Calculated properties

PBE0-D3(BJ)//ωB97X-D3(BJ) run on gaseous HfCl2I⁻, singlet, anion of: dichloroiodohafnium finished: electronic energy of the triplet relative to the singlet = 0.11 eV
B2GP-PLYP-D3(BJ)//ωB97X-D3(BJ) run on gaseous SiCp⁻, singlet, rearranged, anion of: (cyclopentadienyl)silicon (remark: a ground state's spin is unsure) finished: electronic energy of the triplet relative to the singlet = 0.05 eV
B2GP-PLYP-D3(BJ)//ωB97X-D3(BJ) run on gaseous Zr(MeCp)Me(OMe)⁻, singlet, anion of: methoxo(methyl)(methylcyclopentadienyl)zirconium finished: electronic energy of the triplet relative to the singlet = 0.26 eV
r2SCAN-D4//ωB97X-D3(BJ) run on gaseous RhS2⁻, singlet, anion of: rhodium disulfide (remark: a ground state's spin is unsure; lacks the spin-orbit correction) finished: electronic energy of the triplet relative to the singlet = 0.02 eV, electronic energy of the quintet relative to the singlet = 0.45 eV
ωB97M-V//ωB97X-D3(BJ) run on gaseous Ta(NtBu)(NEt2), name: (tert-butylimido)(diethylamido)tantalum finished: electronic energy of the triplet relative to the singlet = 0.49 eV
PBE0-D3(BJ)//ωB97X-D3(BJ) run on gaseous Zn(NHtBu)⁺, singlet, cation of: (tert-butylamido)zinc (remark: the ion is at best metastable) finished: electronic energy of the triplet relative to the singlet = 0.14 eV
PBE0-D3(BJ)//ωB97X-D3(BJ) run on gaseous HfHCl, name: chlorohydridohafnium finished: electronic energy of the triplet relative to the singlet = 0.20 eV
PBE0-D3(BJ)//ωB97X-D3(BJ) run on gaseous Rh(iPr-amd), name: (N,N'-diisopropylacetamidinato)rhodium (remark: a ground state's spin is unsure) finished: electronic energy of the triplet relative to the singlet = 0.03 eV